Simulation summary

WMo3Se8 [Pmm2]
functional: optB88-vdW
calculated bandgap energy: 0.90 eV

HfVC [Pnma]
functional: r2SCAN
calculated bandgap energy: 0.00 eV